Simulation summary

Crystal, Space group, Functional, Result
La4ThP3S2, I4/mmm, PBEsol, computed VBM–CBM gap 0.00 eV
CsAc2CuSe4, No. 63, r2SCAN+rVV10, calculated density 6.24 g cm⁻³; E_compound − E_competing phases 10 meV per atom; cohesive energy E_c 4.75 eV per atom